Simulation summary

Within r2SCAN-D4//ωB97X-D3(BJ), the gas-phase ligand exchange Cu(dmap)2 + AlH(CH3)2 → CuH(dmap) + Al(dmap)(CH3)2 (dmap: 1-dimethylamino-2-propoxide) (remark: not checked against measurements) is found to have a reaction enthalpy at 298 K of -87.2 kJ/mol. Within ωB97X-D3(BJ), gaseous Rh(NH2)4F2 (remark: spin-contaminated) is found to have a dipole moment of 1.48 D.